DFT results

formula & space group & method & aggregate shear-wave velocity V$_S$ [km s⁻¹] & θ$_D$ from the mean sound velocity [K] \\
\hline
Cu$_4$Cd$_2$Si$_2$Te$_3$S$_5$ & Pm & SevenNet-l3i5+D3(BJ) (machine-learned potential) & 1.805 & 217.6 \\